lanthanum yttrium oxide (P-6m2), +0.8% (0001) biaxial strain by DFT-HSE06 => V/N 20.7 Å^3/atom